MACE-MPA-0 (machine-learned potential) predicts that NiAs-type NiS (-0.8% uniaxial strain along [1-100]) has a total energy per atom referenced to zero strain of 0.236 meV/atom and a uniaxial normal stress (compression negative) of -0.723 GPa.
PET-OMAD-S (machine-learned potential) gives hexagonal CuBr (space group #186) a C44 of 8.10 GPa, a ν (Hill average) of 0.414, a speed of sound (longitudinal, polycrystalline) of 3.494 km s⁻¹, a polycrystalline transverse sound velocity of 1.339 km s⁻¹ and a θ_D from the mean sound velocity of 161.8 K. In experiments on CuBr (F-43m), the longitudinal speed of sound is 3.33 km/s (single crystal, low temperature, resonant Brillouin scattering) and the Debye temperature is 207 K (300 K).
PET-OMAD-S (machine-learned potential) gives O3-NaCoO2 an isotropic shear modulus μ (Hill approximation) of 84.86 GPa, a modulus of elasticity (Hill average) of 214.6 GPa, a C11 of 311.7 GPa, a C12 of 95.74 GPa, a C13 of 90.43 GPa and a C33 of 213.4 GPa.
PET-OMat-S+D3(BJ) (machine-learned potential) gives tetragonal Al4PAsSb2 (space group #121) a C44 of 44.31 GPa, a ν (Hill average) of 0.278, a Vickers hardness H_V from an empirical formula of 5.196 GPa, a speed of sound (longitudinal, polycrystalline) of 5.441 km s⁻¹, a polycrystalline transverse sound velocity of 3.015 km s⁻¹ and a θ_D from the mean sound velocity of 341.6 K.
DFT-PBEsol gives half-Heusler LuNiSb an isotropic shear modulus μ (Hill approximation) of 67.70 GPa, a modulus of elasticity (Hill average) of 167.9 GPa, a C11 of 212.3 GPa, a C12 of 55.18 GPa and a C44 of 61.29 GPa.
PET-OMAD-S (machine-learned potential) predicts that GaInN2 (space group I-42d) has a mean atomic volume of 13.3 Å3/atom.
PET-OMAD-S (machine-learned potential) gives B3As2Sb (space group I-4m2) a mean atomic volume of 15.0 Å3/atom.
DFT-PBE predicts that L12 YAl3 (space group Pm-3m) has a mean Fermi speed of 7.535 10⁵ m/s.